We ran r2SCAN on zirconium at the hafnium position (ZrHf) in HfTi₄N₅ [R3̄m] (1 in 4) and found that its density of states N(E) averaged over approximately EF ± 0.4 eV is 0.400 states/eV per atom.

When a sheet of Ga4TeSe3 [Cm] (1 layer) is calculated with PBE+D3(BJ) (remark: doubtful), the EA is 4.0 eV.

When TaNbC₂ [R3̄m] is calculated with WC, the density of states N(E) averaged over approximately EF ± 0.2 eV is 0.338 states/eV per atom and the Fermi velocity averaged over the Fermi surface is 7.461 10⁵ m/s.

When the (100) surface of PdSeS [Pca21] (5.7 Å film) is calculated with PBEsol, the surface energy is 0.8 J/m².

We ran MACE-MPA-0 (machine-learned potential) on Y4Sc2AlInN8 [P1] and found that its GH is 96.53 GPa, its isotropic Young's modulus in the Voigt–Reuss–Hill (VRH) scheme is 237.6 GPa, its frequency of the highest optical mode at Γ in the computed cell is 587.4 cm⁻¹, its mixing enthalpy with respect to Cm Y₂ScInN₄ and Cm Y₂ScAlN₄ is -1.672 meV per atom, its νH is 0.231 and its polycrystalline P-wave velocity is 7.101 km/s.

We ran PBEsol on the (100) surface of IrO2 [P42/mnm] (9.0 Å film) and found that its work function Φ is 6.3 eV.

When a (110) slab of GdYN₂ [P4/mmm] (4.9 Å film) is calculated with SevenNet-0 (machine-learned potential), the surface energy is 0.8 J/m².

When CsBiO₃ [Pm3̄m] is calculated with r2SCAN+D4, the mean atomic volume is 16 Å^3/atom.